DFT results

BaRu4P12 in Im-3 by r2SCAN => volume per atom 16 A^3/atom